{"compound": "CuCdS2", "space_group": "C2/m, No. 12", "system": "on the lattice of CuZnS2", "method": "WC", "density of states within about 0.2 eV of the Fermi level [states/eV per atom]": 0.336, "mean Fermi velocity [10⁵ m/s]": 5.329}
{"compound": "W3Mn3B4", "space_group": "Amm2", "system": "+2% uniaxial strain along [001]", "method": "PBEsol", "density of states within about 0.2 eV of the Fermi level [states/eV per atom]": 0.567, "spin polarisation near the Fermi level [%]": 16.37, "largest spin moment on one atom [μB]": 1.886, "energy relative to the unstrained cell [meV/atom]": 4.964, "uniaxial stress, positive in tension [GPa]": 7.949}
{"compound": "Sr2TiNbO6", "space_group": "Fm-3m, No. 225", "system": "+1.5% uniaxial strain along [110]", "method": "PBE", "density of states within about 0.2 eV of the Fermi level [states/eV per atom]": 0.206}
{"compound": "MnTe", "space_group": "P63/mmc, No. 194", "system": "+3.6% biaxial strain in the (0001) plane", "method": "LDA", "remark": "doubtful", "density of states within about 0.2 eV of the Fermi level [states/eV per atom]": 0.271}
{"compound": "fcc Au", "method": "PBEsol", "density of states within about 0.2 eV of the Fermi level [states/eV per atom]": 0.285, "mean Fermi velocity [10⁵ m/s]": 13.35, "Drude plasma energy (mean over directions) [eV]": 8.891, "resistivity times mean free path, ρλ (mean over directions) [10⁻¹⁶ Ω m²]": 8.439, "observed": "plasma energy = 9 eV (Drude, interband term separate)"}
{"compound": "AgGaSSe", "system": "ultrathin sheet", "method": "PBE+D4", "density of states within about 0.2 eV of the Fermi level [states/eV per atom]": 0.910}
{"compound": "TiSTe", "space_group": "P3m1, No. 156", "method": "rVV10", "remark": "doubtful", "density of states within about 0.2 eV of the Fermi level [states/eV per atom]": 0.397}
{"compound": "AlSb", "space_group": "I-4m2, No. 119", "method": "PBEsol", "density of states within about 0.2 eV of the Fermi level [states/eV per atom]": 0.388, "mean Fermi velocity [10⁵ m/s]": 11.66, "energy relative to the wurtzite structure [meV/atom]": 160.3}